Simulation summary

crystal	space group	case	functional	remark	result
4H-silicon carbide	-	Ag-on-Si substitution (Ag_Si), on the hexagonal site of Si, net spin 2 μB at charge +1 and 3 μB at charge 0	HISS	such values missed their lab check	photon energy of vertical emission on electron capture at charge +1, if radiative 3.03 eV; vertical photoionization energy for electron emission from charge state 0 3.49 eV; vertical luminescence energy for valence-band hole capture, initial defect charge 0 0.19 eV; E_opt (vertical), hole photoionization to the valence band from charge +1 0.65 eV
monoclinic HfO2	P21/c	Na on Hf's site, net spin 1 μB at charge -2 and 0 μB at charge -3	DD-r2SCAN	one charge is never the lowest (negative U); the host also self-traps holes; such values missed their lab check	vertical luminescence energy for valence-band hole capture, initial defect charge -3 0.59 eV; E_opt (vertical), hole photoionization to the valence band from charge -2 3.56 eV
β-Si3N4	P63/m	interstitial Ti, net spin 2 μB at charge +2 and 3 μB at charge +1	DD-r2SCAN	such values missed their lab check	photon energy of vertical emission on electron capture at charge +2, if radiative 3.08 eV; vertical photoionization energy for electron emission from charge state +1 4.14 eV; vertical luminescence energy for valence-band hole capture, initial defect charge +1 2.81 eV; E_opt (vertical), hole photoionization to the valence band from charge +2 3.87 eV
diamond cubic silicon	No. 227	Be interstitial (Be_i), net spin 1 μB at charge +1 and 0 μB at charge 0, in a metastable form at charge 0	DD-r2SCAN	such values missed their lab check	photon energy of vertical emission on electron capture at charge +1, if radiative 0.18 eV; vertical photoionization energy for electron emission from charge state 0 0.27 eV; vertical luminescence energy for valence-band hole capture, initial defect charge 0 0.87 eV; E_opt (vertical), hole photoionization to the valence band from charge +1 0.96 eV
α-gallium nitride	-	vacancy-F pair (Va_Ga–F_N), net spin 1 μB at charge 0 and 0 μB at charge -1	HISS	such values missed their lab check	photon energy of vertical emission on electron capture at charge 0, if radiative 1.34 eV; vertical photoionization energy for electron emission from charge state -1 2.80 eV; vertical luminescence energy for valence-band hole capture, initial defect charge -1 1.26 eV; E_opt (vertical), hole photoionization to the valence band from charge 0 2.72 eV
alpha-quartz silica	No. 154	vacancy-P pair (Va_O–P_Si), net spin 1 μB at charge 0 and 0 μB at charge -1, in a metastable form at charge -1	HSE06	such energies were too low in their lab check	photon energy of vertical emission on electron capture at charge 0, if radiative 0.18 eV; vertical photoionization energy for electron emission from charge state -1 3.08 eV; vertical luminescence energy for valence-band hole capture, initial defect charge -1 4.74 eV; E_opt (vertical), hole photoionization to the valence band from charge 0 7.64 eV
2H-aluminum nitride	-	vacancy-Y pair (Va_Al–Y_Al), net spin 2 μB at charge -1 and 1 μB at charge -2, in a metastable form at charge -2	r2SCAN	such energies were too low in their lab check	photon energy of vertical emission on electron capture at charge -1, if radiative 2.38 eV; vertical photoionization energy for electron emission from charge state -2 3.45 eV; vertical luminescence energy for valence-band hole capture, initial defect charge -2 1.46 eV; E_opt (vertical), hole photoionization to the valence band from charge -1 2.53 eV